Computed values

Crystal & Space group & Functional & D(E) averaged from about 0.4 eV below to about 0.4 eV above EF [states/eV per atom] \\
\hline
Sn2HgS3 (tin mercury sulfide) & I4/mmm & vdW-DF-C09 & 0.264 \\